Computed values

vdW-DF2 predicts that BaAg2GeSi (space group I4mm) has a calculated Eg of 0.00 eV.